Simulation summary

When an O atom (neighbours Ga at 1.89 Å (which has 4 O), Zn at 1.98 Å (4 O), Zn at 2.15 Å (5 O); H at 2.23 Å; 2.23 Å from the defect) with the most spin in its sphere at interstitial H (charge 0; as H on metal; nearest metals Zn at 1.7 Å, Ga at 2.2 Å, Zn at 2.8 Å, Ga at 2.8 Å and Ga at 3.0 Å) in amorphous InGaZnO4 is calculated with r2SCAN (remark: a learned potential made the glass; this form is never the stable one in HSE06), the A_iso(¹⁷O) is -52.0 MHz, the principal ¹⁷O HFCC (smallest in magnitude) is -9.0 MHz, the principal ¹⁷O HFCC (middle in magnitude) is -9.0 MHz and the principal value of A(¹⁷O) with the largest magnitude is -139 MHz.